With HSE06+D3, we obtain for As2Se3 (space group R-3m) an E_f of -0.10 eV per atom. Measurements on As2Se3 (monoclinic, P21/c) find a formation enthalpy of -102.5 kJ/mol, or -0.2125 eV/atom (298.15 K). With DFT-HSE06, we obtain for monoclinic Al₂Ge₂O₇ (space group C2/c) an E_f of -2.36 eV per atom.